Calculated properties

Q: What does HSE06 ΔSCF on r2SCAN+rVV10 geometries give for an F atom (bonded to 2 Hf of the surface) of reacted NF3 (split into NO (with O from the slab, on O) and 3 × F (on Hf)) on hydroxylated monoclinic HfO₂(001) surface (7.6 bridging OH/nm²) (coverage 0.95 per nm²) (remark: not checked against measurements; other products may be lower)?
A: The core-level F 1s binding-energy shift (relative to F bonded to N in gaseous NF3) is -4.98 eV.

Task: estimate the PBEsol ΔSCF on r2SCAN+rVV10 geometries result for an F atom (bonded to Si of the surface; F-surface Si 1.57 Å) of the adsorbed product of the step WF5* → WF4* + F* (earlier: WF6 dissociates at its bond to F) on bare β-Si3N4(0001) (coverage 0.67 per nm²) (remark: not checked against measurements; the surface is metastable, as it has a lower form; the product may have lower forms).
Answer: core-level F 1s binding-energy shift (relative to F bonded to W in gaseous WF6) -2.44 eV

Task: estimate the r2SCAN ΔSCF on r2SCAN+rVV10 geometries result for an F atom (bonded to 2 Zr of the surface) of the adsorbed product of the step WF5* → WF4* + F* (earlier: WF6 dissociates at its bond to F) on clean monoclinic ZrO₂(1̄11) slab (coverage 0.75 per nm²) (remark: not checked against measurements; the product may have lower forms).
Answer: core-level F 1s binding-energy shift (relative to F bonded to W in gaseous WF6) -3.34 eV, initial-state part of the F 1s shift (relative to F bonded to W in gaseous WF6) -1.98 eV and final-state (screening) part of the F 1s shift (relative to F bonded to W in gaseous WF6) -1.36 eV

Q: What does PBEsol ΔSCF on r2SCAN+rVV10 geometries give for an F atom (bonded to Ge of the surface) of reacted NF3 (split into FN (on Ge and Si), F (on Si) and F (on Ge)) on Si0.5Ge0.5(100)-(2×1), with one Cl on each dimer atom (coverage 0.82 per nm²) (remark: not checked against measurements; one random arrangement of the alloy; other products may be lower)?
A: The core-level F 1s binding-energy shift (relative to F bonded to N in gaseous NF3) is -4.86 eV.